Formula; Space group; Method; Result
tetragonal LaYO₂Te; I4mm, #107; r2SCAN meta-GGA; "hole mass (in the ab plane) 0.38 m_e; hole mass (along c) 3.7 m_e"
LuTeI; P3m1; r²SCAN+rVV10; "hole mass (in the ab plane) 1.1 m_e; hole mass (along c) 1.6 m_e"
orthorhombic Ba₂Tb₂Mn₄O₁₁; Ibam, #72; r²SCAN+U; "hole mass (along a) 0.37 m_e; hole mass (along c) 2.9 m_e"
trigonal CsPbErBr₆; P312, #149; r²SCAN+rVV10; "hole mass (in the ab plane) 4.8 m_e; hole mass (along c) 11 m_e"
monoclinic ordered Sr₀.₅Ca₂.₅Sb₂; C2/m, #12; r²SCAN+rVV10; "hole mass (at 2° from c) 0.21 m_e; hole mass (along b) 0.88 m_e; hole mass (at 2° from the normal to the bc plane) 7.4 m_e"
monoclinic SnF₄; P2₁/c, #14; r²SCAN+rVV10; "hole mass (along b) 6.7 m_e; hole mass (at 10° from the normal to the bc plane) 7.8 m_e; hole mass (at 10° from c) 14 m_e"
monoclinic Na₃Y₂BiSe₆; C2/m, #12; r²SCAN+rVV10; "hole mass (at 7° from a) 0.86 m_e; hole mass (along b) 1.1 m_e; hole mass (at 7° from the normal to the ab plane) 5.4 m_e"
monoclinic Y₄N₂Se₂S; C2/m, #12; r2SCAN meta-GGA; "hole mass (at 8° from the normal to the ab plane) 0.47 m_e; hole mass (along b) 1.2 m_e; hole mass (at 8° from a) 4.3 m_e"
orthorhombic Ra₂HgF₆; Immm, #71; r2SCAN meta-GGA; "hole mass (along a) 2.8 m_e; hole mass (along b) 8.9 m_e; hole mass (along c) 24 m_e"
orthorhombic ordered K₂ZnSn₀.₅Si₀.₅; Amm2, #38; r2SCAN meta-GGA; "hole mass (along a) 0.74 m_e; hole mass (along b) 0.87 m_e; hole mass (along c) 2.5 m_e"
rhombohedral BaZn₂(SeO₃)₂Cl₂; R-3m, #166; r2SCAN meta-GGA; "hole mass (in the ab plane) 10 m_e; hole mass (along c) 0.64 m_e"
monoclinic MnPdO₄; P2₁/c, #14; r²SCAN+U; "hole mass (along b) 4.7 m_e; hole mass (at 7° from [10−1]) 5.0 m_e; hole mass (at 8° from [101]) 7.3 m_e"
Cs2TiH4F10; P21/c; r2SCAN meta-GGA; "hole mass (along b) 18 m_e; hole mass (at 11° from the normal to the bc plane) 34 m_e"
triclinic Sr₄Cr₃O₉; P1, #1; r²SCAN+U; "hole mass (at 28° from [1−10]) 16 m_e; hole mass (at 2° from c) 19 m_e"
monoclinic CdGaSbO₅; C2/c, #15; r2SCAN meta-GGA; "hole mass (along [101]) 2.0 m_e; hole mass (at 8° from [10−1]) 6.8 m_e; hole mass (along b) 13 m_e"
Cd2ZrF8; I-42m; r2SCAN meta-GGA; "hole mass (in the ab plane) 3.0 m_e; hole mass (along c) 4.9 m_e"
triclinic C₁₀H₁₀Br₂N₂O₃; P-1, #2; r²SCAN+rVV10; "hole mass (at 3° from a) 1.6 m_e; hole mass (at 19° from [01−1]) 3.9 m_e"
triclinic C₂₂H₂₆CdCl₂N₆O₁₂; P-1, #2; r²SCAN+rVV10; "hole mass (at 19° from [1−10]) 8.9 m_e; hole mass (at 19° from [110]) 21 m_e"
orthorhombic ordered La₂Se₀.₅S₂.₅; Immm, #71; r²SCAN+rVV10; "hole mass (along c) 0.48 m_e; hole mass (along a) 1.5 m_e; hole mass (along b) 10 m_e"
triclinic Hg₂SnBr₆; P-1, #2; r²SCAN+rVV10; "hole mass (at 18° from [110]) 1.3 m_e; hole mass (at 21° from [1−10]) 1.4 m_e; hole mass (at 16° from the normal to the ab plane) 4.9 m_e"
monoclinic SmHoY₂N₄; P2/m, #10; r2SCAN meta-GGA; "hole mass (along b) 0.47 m_e; hole mass (along [101]) 0.50 m_e; hole mass (along [10−1]) 0.54 m_e"
orthorhombic EuYAgTe₃; Cmcm, #63; r²SCAN+rVV10; hole mass (along a) 17 m_e
tetragonal Cs₂NiF₅; P4/mmm, #123; r²SCAN+U; hole mass (along c) 0.62 m_e
Rb3Tl(SeO4)2; P-3m1; r2SCAN meta-GGA; "hole mass (in the ab plane) 2.2 m_e; hole mass (along c) 7.4 m_e"